Calculated properties

Pd2Sn4Sb(10-11) surface (R-3m), 7.7 Å film; DFT-HSE06; calculated band gap: 0.00 eV
L21 TaCo2Al, point defect Bi_Ta, 1 in 8; DFT (LDA) (remark: doubtful: it includes the strain energy of another functional's geometry); substitution energy: 2.59 eV
NaTlO2 (I41/amd); OFR2 (remark: doubtful: it includes the strain energy of another functional's geometry); energy of formation: -1.15 eV/atom
cubic perovskite BaMoO3, point defect Sc_Ba, 25% Sc; DFT-r2SCAN (remark: doubtful: the cell's symmetry or starting geometry may have kept it from a lower structure); lattice constant a: 4.002 Å; mean distance from the doped site to its 12 nearest neighbours: 2.761 Å; change in volume per atom: -2.705 %